First-principles data

Formula & Symmetry & measured & Method & Formation energy [eV/atom] \\
\hline
In1 S1 & R3m & In1 S1 (Pnnm): formation enthalpy = -33 kcal/mol (298 K) & DFT-r2SCAN & -0.6 \\
Sc1 Se2 Te2 Y1 & P2$_{1}$/c & - & DFT-r2SCAN & -1.5 \\
Ag1 As2 S6 Tl1 Zn2 & I222 & - & DFT-r2SCAN & -0.5 \\
Ba1 N4 & Pmmn & - & DFT-r2SCAN & -0.3 \\
Al1 Zn1 & R-3m & - & DFT-r2SCAN & 0.0 \\
MgTi3N4 & Cmmm & - & DFT-r2SCAN & -1.8 \\
C3 I1 Sr1 & P2$_{1}$/m & - & DFT-r2SCAN & -0.6 \\
Cl6 Sn2 Zn1 & P-1 & - & DFT-r2SCAN & -1.2 \\
Cu2 H1 & P-3m1 & - & r²SCAN+rVV10 & 0.1 \\
Al1 W3 & Pm-3n & - & DFT-r2SCAN & -0.1 \\
Co2Ni5Si14 & C2/m & - & DFT-r2SCAN & -0.4 \\
Ca5 Ge2 Sn2 Te3 & P4/mmm & - & DFT-r2SCAN & -1.1 \\
Be2 Zr1 & P6$_{3}$/mmc & - & DFT-r2SCAN & -0.2 \\
Bi1 O2 W1 & P2/c & - & DFT-r2SCAN & -1.0 \\
LiGa4GeO8 & F-43m & - & DFT-r2SCAN & -1.9 \\
Nb4CP3 & P63/mmc & - & DFT-PBEsol & -1.0 \\